According to optB88-vdW//rev-vdW-DF2, BC adsorbed on Al-terminated theta-CuAl2(001) (remark: the same calculation in rev-vdW-DF2 missed its lab check) has a reaction energy to form it from the gases BH3, CH4 and H2 of 0.92 eV.

According to r2SCAN+rVV10//rev-vdW-DF2, dissociation of adsorbed CH3CH2CH2CH2 into CH3CH2CH2CH* and H* on Si-terminated CoSi2(111) (remark: the same calculation in rev-vdW-DF2 missed its lab check) has an activation energy from the adsorbed reactant of 0.52 eV.

According to HSE06+rVV10 on r2SCAN+rVV10 geometries, one iridium atom on free-standing monolayer 1H-MoS2 with oxygen in place of one sulfur of the upper face (remark: the same calculation in r2SCAN+rVV10 missed its lab check; a lower state that displaces an atom of the sheet isn't counted) has a binding energy at the most stable site, relative to the free atom (positive = bound) of 3.02 eV and an energy at the most stable site relative to an adatom on the pristine sheet of 0.01 eV.

According to transition-state theory on optB88-vdW//r2SCAN+rVV10, HfCl4 adsorbed on a full inhibitor layer of aniline (bound by aniline → aniline*; 1.8 per nm²) on bare Pt(111) (1.67 nm² cell, gas at 10 Pa) (remark: not checked against measurements; it binds more strongly between the inhibitors; rates may be too high at low temperature; with estimated vibrations) has a log10 θ_mol,eq (fractional, non-reactive) at 250 °C of -0.7.